Calculated properties

Calculations on an H atom (neighbours Ga at 1.59 Å (which has 3 O), In at 1.99 Å (4 O); nearest O at 2.56 and 2.64 Å) at an O vacancy holding two H (charge 0; as two H on metals; the missing O was bonded to 2 In and 1 Ga; nearest metals Ga at 1.8 Å, In at 2.1 Å, In at 2.5 Å, Ga at 3.0 Å and Zn at 3.0 Å) in amorphous indium gallium zinc oxide with an atomic ratio of In:Ga:Zn = 2:3:1 with HSE06 on r2SCAN geometries (remark: such values missed their lab check, which had only other elements; a learned potential made the glass) yield an electric quadrupole coupling constant C_Q of the ²H nucleus of 0.091 MHz and a η (EFG) of 0.09.
With HSE06 on r2SCAN geometries, we obtain for an H atom (of a hydroxyl; nearest O at 1.043 and 1.44 Å; its O has Ga at 1.88 Å (which has 4 O), Ga at 1.89 Å (5 O)) at interstitial H (charge +1; as a hydroxyl; nearest metals Ga at 2.3 Å, Ga at 2.6 Å, Ga at 2.8 Å, Ga at 2.8 Å and Ga at 2.8 Å) in amorphous In-Ga oxide (In:Ga = 1:5) (remark: such values missed their lab check, which had only other elements; a learned potential made the glass) an electric quadrupole coupling constant C_Q of the ²H nucleus of 0.117 MHz and a η (EFG) of 0.09.